formula & space group & system & theory & remark & result \\
\hline
monoclinic HfO₂ & - & defect pair of an O-site vacancy and Si replacing Hf, O sublattice position coordinated by 3 Hf atoms, mean separation 2.08 Å, total spin magnetization 0 μB (charge state 0), 1 μB (charge state -1) & r2SCAN & the host also self-traps holes; such energies were too low in their lab check & vertical emission energy for radiative hole capture at charge state -1 2.60 eV \\
monoclinic HfO2(001) on amorphous SiO2 & - & Hf atom (bonded to 6 O at 2.06 to 2.33 Å and 1 Si at 2.86 Å; 2.0 Å from the defect's centre; 0.9 Å into the monoclinic HfO2 from the interface) at an O vacancy (charge -1; spin moment 1 μB; 0.6 Å into the amorphous SiO2 from the interface) in a stack & PBEsol ΔSCF on HSE06 geometries & atoms' shifts narrowly missed their lab check; one small model of the interface; the mean of any spin-split line; the frozen core made Hf's shifts 21% too large in test molecules & Hf 4f CLS vs. the same atom with the defect absent -1.32 eV \\
Ta & #136 & B at a vacancy trap site, B–vacancy complex on the most favourable inequivalent Ta site, 10-fold Ta coordination, with vacancy formation, solid α-rhombohedral B reference & RPBE on rescaled r2SCAN geometries & not checked against measurements & E_sol (no ZPE) 1.02 eV \\
amorphous In-Ga-Zn-O (In:Ga:Zn = 3:2:1) & - & O atom (bonded to 2 Ga and 1 Zn; 3.90 Å from the defect) at an O vacancy (charge 0; the missing O was bonded to 3 In; nearest metals In at 1.7 Å, In at 2.0 Å, In at 2.3 Å, Ga at 3.0 Å and Ga at 3.5 Å) & HSE06 on r2SCAN geometries & such values missed their lab check; a learned potential made the glass & ¹⁷O quadrupole coupling constant (C_Q) 5.19 MHz \\